First-principles data

C6H4BaN2O5 (P-1) by r²SCAN+rVV10 → elastic constant (C45) -0.4 GPa, elastic constant (C46) 0.2 GPa, elastic constant (C56) -0.3 GPa
osmium tetrachloride (Cmmm) by r²SCAN+rVV10 (remark: elastically unstable) → elastic constant (C11) 33.0 GPa, elastic constant (C12) 12.7 GPa, elastic constant (C13) 8.4 GPa, elastic constant (C22) 21.3 GPa, elastic constant (C23) 13.4 GPa, elastic constant (C33) 112 GPa
Y6P5S (C2/m) by r2SCAN meta-GGA → elastic constant (C46) 18.5 GPa
Y3SbO7 (P-1) by r2SCAN meta-GGA → elastic constant (C11) 296 GPa, elastic constant (C12) 109 GPa, elastic constant (C13) 114 GPa, elastic constant (C22) 251 GPa, elastic constant (C23) 97.4 GPa, elastic constant (C33) 287 GPa
NbPCl10 (P-1) by r²SCAN+rVV10 → elastic constant (C11) 20.5 GPa, elastic constant (C12) 6.5 GPa, elastic constant (C13) 7.5 GPa, elastic constant (C22) 21.5 GPa, elastic constant (C23) 8.7 GPa, elastic constant (C33) 23.3 GPa
yellow indium(I) chloride by r²SCAN+rVV10 → elastic constant (C11) 25.4 GPa, elastic constant (C12) 17.9 GPa, elastic constant (C44) 8.0 GPa
CuZr2Si2 (C2/m) by r2SCAN meta-GGA → elastic constant (C11) 271 GPa, elastic constant (C12) 112 GPa, elastic constant (C13) 68.7 GPa, elastic constant (C22) 245 GPa, elastic constant (C23) 106 GPa, elastic constant (C33) 291 GPa
Sc2TiVO6 (R3) by r²SCAN+U → elastic constant (C15) -8.7 GPa
C10H20Cl2CuN4O10 (P-1) by r²SCAN+rVV10 → elastic constant (C44) 10.9 GPa, elastic constant (C55) 9.5 GPa, elastic constant (C66) 5.1 GPa, elastic constant (C14) -2.1 GPa, elastic constant (C15) -2.6 GPa, elastic constant (C16) 0.3 GPa
ScZr2NiAu2Al3 (Amm2) by r2SCAN meta-GGA → elastic constant (C44) 59.7 GPa, elastic constant (C55) 95.5 GPa, elastic constant (C66) 91.5 GPa
BiPt2O6 (P-31m) by r2SCAN meta-GGA → elastic constant (C11) 277 GPa, elastic constant (C12) 142 GPa, elastic constant (C13) 112 GPa, elastic constant (C33) 140 GPa, elastic constant (C44) 80.5 GPa, elastic constant (C15) 4.3 GPa
Sr2Al2Si (C2/m) by r2SCAN meta-GGA → elastic constant (C46) -4.0 GPa
CoBaTe2O8 (C2/m) by r²SCAN+U → elastic constant (C46) -13.1 GPa
MnZrAs2O8 (I-4m2) by r²SCAN+U → elastic constant (C11) 260 GPa, elastic constant (C12) 63.6 GPa, elastic constant (C13) 117 GPa, elastic constant (C33) 367 GPa, elastic constant (C44) 71.7 GPa, elastic constant (C66) 31.6 GPa
Pd8SiAs2 (C2/m) by r2SCAN meta-GGA → elastic constant (C44) 40.7 GPa, elastic constant (C55) 20.3 GPa, elastic constant (C66) 28.7 GPa, elastic constant (C15) -14.2 GPa, elastic constant (C25) 5.2 GPa, elastic constant (C35) 15.4 GPa
FeRh2Ir8 (C2/m) by r2SCAN meta-GGA → elastic constant (C46) 0.3 GPa
BaAuIn2Sn (I4mm) by r2SCAN meta-GGA → elastic constant (C11) 71.8 GPa, elastic constant (C12) 36.3 GPa, elastic constant (C13) 43.8 GPa, elastic constant (C33) 74.9 GPa, elastic constant (C44) 26.7 GPa, elastic constant (C66) 26.1 GPa
MnSrOS (Cmc21) by r2SCAN meta-GGA → elastic constant (C11) 110 GPa, elastic constant (C12) 55.9 GPa, elastic constant (C13) 29.5 GPa, elastic constant (C22) 93.3 GPa, elastic constant (C23) 36.4 GPa, elastic constant (C33) 134 GPa
Li3AlB2O6 (P-1) by r2SCAN meta-GGA → elastic constant (C24) -29.4 GPa, elastic constant (C25) 10.0 GPa, elastic constant (C26) -12.4 GPa, elastic constant (C34) -40.7 GPa, elastic constant (C35) -2.3 GPa, elastic constant (C36) 1.3 GPa
InCa4Ge3 (Pmm2) by r2SCAN meta-GGA → elastic constant (C44) 26.6 GPa, elastic constant (C55) 36.8 GPa, elastic constant (C66) 42.4 GPa
InZn4Zr5 (P4/mmm) by r2SCAN meta-GGA → elastic constant (C11) 139 GPa, elastic constant (C12) 90.5 GPa, elastic constant (C13) 101 GPa, elastic constant (C33) 129 GPa, elastic constant (C44) 73.9 GPa, elastic constant (C66) 69.1 GPa
C8H7NdO9 (P-1) by r²SCAN+rVV10 → elastic constant (C44) 17.8 GPa, elastic constant (C55) 22.0 GPa, elastic constant (C66) 33.7 GPa, elastic constant (C14) 4.4 GPa, elastic constant (C15) 3.2 GPa, elastic constant (C16) -2.8 GPa
C8H8CdN4S2 (C2/c) by r²SCAN+rVV10 → elastic constant (C44) 6.1 GPa, elastic constant (C55) 9.5 GPa, elastic constant (C66) 5.0 GPa, elastic constant (C15) 3.0 GPa, elastic constant (C25) 6.0 GPa, elastic constant (C35) 7.1 GPa
Sc4AsP2Se (P2/m) by r2SCAN meta-GGA → elastic constant (C11) 184 GPa, elastic constant (C12) 48.1 GPa, elastic constant (C13) 59.5 GPa, elastic constant (C22) 184 GPa, elastic constant (C23) 60.5 GPa, elastic constant (C33) 171 GPa